Calculated properties

DD-PBE0 on HSE06 geometries gives Hg_Si in 4H-SiC (4H polytype, charge -1, spin 1/2, on the hexagonal site of Si, about C1 symmetry, nucleus: Si with 4 C at 1.85 to 1.89 Å, 1.85 Å from the atom with the most spin) (remark: rough, as it's sensitive to the k-mesh; the isotropic part lacks core polarization) a Si-29 contact hyperfine constant of 23.5 MHz and a ²⁹Si anisotropic hyperfine parameter b (with A∥ = a + 2b) of -0.99 MHz.

r2SCAN on HSE06 geometries predicts that the Te_Si–In_Si center in Si (charge 0, spin 1/2, about C3v symmetry, nucleus: Si with 4 Si at 2.36 Å, 4.48 Å from the atom with the most spin, mean of 3 alike) (remark: the cell is far too small for this state; the isotropic part lacks core polarization) has a Si-29 contact hyperfine constant of -21.6 MHz and a ²⁹Si anisotropic hyperfine parameter b (with A∥ = a + 2b) of 0.07 MHz.